crystal & space group & system & theory & substitution energy [eV] \\
\hline
AlO$_4$ScZn & R3m & Li-for-Zn substitution (Li$_{Zn}$), under -3% of biaxial strain in the (0001) plane (on the ordered crystal's own axes), 1 in 4 & r2SCAN & 0.94 \\